{"compound": "Al2SbAs", "space_group": "P-4m2", "system": "Sn on Sb's site, an ordered alloy", "method": "DD-RSH-CAM", "remark": "this method missed its lab check on levels", "free-to-bound emission linewidth at 300 K (electron capture in charge state 0) [eV]": 0.29}
{"compound": "silicon vacancy with 4 added hydrogen atoms near the interface of Si3N4 on silicon(001)", "system": "1.2 Å into the Si from interface 1", "method": "HISS", "remark": "one site in one model; includes a wider rearrangement of the stack; the carrier is trapped on other atoms nearby; not checked against measurements", "binding energy of 4 H atoms with respect to free atoms, positive for bound, Fermi level at the middle of the Si band gap [eV]": 11.94, "binding energy relative to 4 free H atoms (positive if bound), Fermi level at the CBM of Si [eV]": 11.19}
{"compound": "clean m-HfO2(001)", "system": "intact adsorbed MoF6, coverage 0.95 per nm²", "method": "r²SCAN on r²SCAN+rVV10 geometries", "remark": "the surface is metastable, as it has a lower form; partly dissociated, with a bond stretched by over 18%; at best metastable, as a reacted form is lower; a bond of the surface opens", "change in vacuum level on adsorption (after minus before) [eV]": 0.46}
{"compound": "Cu interstitial inside the layer of free-standing monolayer 1T-PtSe2", "method": "HSE06", "remark": "the same atoms are lower as another defect; a charge is only barely stable; such values missed their lab check", "donor level (+1/0) above E_v [eV]": 0.04, "donor level (+1/0) below E_c [eV]": 1.94, "ε(+1/0) − E_vac [eV]": -6.09}
{"compound": "wurtzite ZnO alloyed with Cd at 8.33% of the cation sites", "system": "(0001) film at +1% biaxial strain, one quasi-random Zn44Cd4O48 cell", "method": "PBEsol", "remark": "not checked against measurements", "unit-cell dimension a [angstrom]": 3.292, "lattice parameter c [angstrom]": 5.196}
{"compound": "HfN", "space_group": "Fm-3m", "system": "Ca diffusion via vacancies, on Hf's site, paired with a vacancy of Hf", "method": "optB86b-vdW on r²SCAN geometries", "remark": "the same calculation in r2SCAN missed its lab check", "diffusion activation energy at constant vacancy concentration [eV]": 4.76}
{"compound": "substitutional silicon (Si_Hf) near the interface in an amorphous HfO2-on-SiO2 stack, both layers amorphous", "system": "0.3 Å into the amorphous HfO2 from interface 2, at a site bonded to 7 O", "method": "r2SCAN", "remark": "one site in one model; involves a charge at which the stack's own anions bond to each other; not converged with the cell's size; the same calculation in HSE06 missed its lab check", "effective correlation energy U_eff at charge state +1 [eV]": -0.57}
{"compound": "near-surface O out-diffusion in Ir(111)", "system": "the most weakly bound atom of an adsorbed layer of 15.5 O atoms/nm² (9 per cell), with the others left on the surface, from its most stable site 2.15 to 4.3 Å deep to that up to 2.15 Å deep", "method": "RPBE on rescaled rev-vdW-DF2 geometries", "remark": "not checked against measurements; a lower route may have been missed; the saddle leads to a state with a displaced host atom", "zero-point-exclusive overall barrier height [eV]": 2.12}